Q: What does PBEsol give for La5YIn6 (Immm)?
A: The K0 is 56 GPa.

Q: What does HSE03 give for Sc2SbBi (P63/mmc)?
A: The K0 is 67 GPa.

Task: estimate the PBEsol result for the (110) face of BaCu4P2 (C2/m) (3.8 Å thin film).
Answer: E_vac − EF 4.00 eV

Q: What does PBEsol give for the (100) face of CaAg2Zn2 (I4/mmm) (8.3 Å thin film) (remark: doubtful)?
A: The density of states within about 0.2 eV of the Fermi energy is 0.480 states/eV per atom.

Task: estimate the LDA result for Cd_Ca in CaPtSiGe2 (I4mm) (1-in-5 replacement).
Answer: density of states within about 0.4 eV of the Fermi energy 0.339 states/eV per atom

Q: What does r2SCAN give for a neutral Mg-on-P antisite (site 1 of 3) in Mg5P8 (C2/m) (26-atom cell, P-rich)?
A: The formation energy is 4.62 eV.

Task: estimate the PBEsol result for P substituting for C in Zr4CN3 (P-1) (1 in 4).
Answer: substitution energy 1.12 eV

Task: estimate the r2SCAN result for V_C^{×} (site 1 of 3) in Hf4NbC5 (C2/m) (30-atom simulation cell).
Answer: average outward relaxation of the first-neighbor shell around the defect 0.102 angstrom and largest displacement of a host atom 0.102 angstrom

Task: estimate the WC result for KNa2Ga3Te6 (C2/m).
Answer: mean atomic volume 28.5 Å³ per atom

Task: estimate the HISS result for LaAgOSe (P4/nmm).
Answer: effective mass of electrons 0.30 m₀

Task: estimate the r2SCAN+rVV10 result for H_i^{×} in Nb2MoAl3N6 (P3m1) (48-site supercell, all Δμ = 0 relative to the elemental phases) (remark: doubtful: the cells may differ in a second way, such as a distortion that only some of them made, so their differences needn't come from the stated change).
Answer: formation energy -0.85 eV

Q: What does rev-vdW-DF2 give for the (10-11) face of IrPd2Sn4 (R-3m) (10.8 Å thin film)?
A: The density of states within about 0.2 eV of the Fermi energy is 0.516 states/eV per atom.

Q: What does PBEsol give for the (100) face of ScAu3 (Pmmn) (4.8 Å thin film)?
A: The E_vac − EF is 4.60 eV.

Task: estimate the PBEsol result for NaTl2CrCl6 (P-3m1).
Answer: K0 11 GPa

Q: What does HSE06+D3(BJ) give for a sheet of Hf3SnS8 (P2/m) (1 layer)?
A: The theoretical direct band gap is 2.379 eV and the direction-averaged hole mass mh (harmonic mean) is 0.376 m₀.

Task: estimate the r2SCAN result for the (110) face of Y4NbN5 (I4) (5.3 Å thin film).
Answer: average nearest-neighbour interatomic distance 2.170 angstrom, z_max − z_min of the slab's atomic positions 4.049 angstrom and shortest interatomic distance 2.026 angstrom

Task: estimate the MACE-MPA-0 (machine-learned potential) result for the (110) face of Hf4CuZn (P4/mmm) (8.9 Å thin film).
Answer: E_surf 1.71 J/m²

Task: estimate the r2SCAN result for the (11-20) surface of Ti4SnN2O (P-6m2) (7.6 Å film).
Answer: E_surf 1.84 J/m²

Task: estimate the PBEsol result for a neutral Mn vacancy in MnCr2Se4 (P-1) (28-atom cell).
Answer: average outward relaxation of the first-neighbor shell around the defect -0.034 angstrom and largest displacement of a host atom 0.085 angstrom

Q: What does MS1 give for Ba4SbBiO (I4mm)?
A: The effective mass of electrons is 0.22 m₀.

Q: What does vdW-DF3-opt2 give for O_i^{×} in ScPt2Sn (P63/mmc) (32-atom simulation cell)?
A: The density of states within about 0.4 eV of the Fermi energy is 0.408 states/eV per atom.

Task: estimate the PBEsol result for the (110) surface of TiSnS4 (Imma) (5.0 Å film).
Answer: conduction band minimum below the vacuum level 5.29 eV

Task: estimate the PBEsol result for Bi substituting for Ge in Ta4AlGe (I422) (1 in 4).
Answer: density of states within about 0.4 eV of the Fermi energy 0.635 states/eV per atom

Task: estimate the r2SCAN result for Co_Au (site 2 of 3) in La2Au4AgGa3 (C222) (1-in-12 replacement) (remark: doubtful: the cells may differ in a second way, such as a distortion that only some of them made, so their differences needn't come from the stated change).
Answer: lattice parameter along the a axis 6.243 angstrom, length of lattice vector b 6.437 angstrom, lattice constant c 10.46 angstrom, mean distance between the dopant and its 4 nearest neighbours 2.440 angstrom and lattice volume change on a per-atom basis -1.447 %

Task: estimate the r2SCAN+rVV10 result for Mn_Hf in MgHfPd2 (Fm-3m) (1-in-8 replacement).
Answer: substitution energy 0.59 eV

Task: estimate the PBEsol result for LaCoIrGe2 (I-4m2).
Answer: density of states within about 0.4 eV of the Fermi energy 0.634 states/eV per atom

Q: What does CHGNet 0.3.0 (machine-learned potential) give for the (0001) face of MnPt3 (P63/mmc) (11.2 Å thin film)?
A: The E_surf is 0.75 J/m².

Q: What does rev-vdW-DF2 give for ordered WS1.5Te0.25Se0.25 (Pm)?
A: The K0 is 54 GPa.

Q: What does PBEsol give for Ag3Cu4 (R-3m)?
A: The K0 is 140 GPa.

Q: What does r2SCAN give for HfSi2 (C2/c)?
A: The lattice parameter along the a axis is 3.657 angstrom, the length of lattice vector b is 14.59 angstrom and the lattice constant c is 3.640 angstrom.

Q: What does PBEsol give for Ca3IrSn3 (C2/m)?
A: The E_form is -0.66 eV atom⁻¹.

Task: estimate the r2SCAN result for a neutral Zr vacancy in Zr2V3Ir (P63/mmc) (36-atom cell).
Answer: density of states within about 0.4 eV of the Fermi energy 1.090 states/eV per atom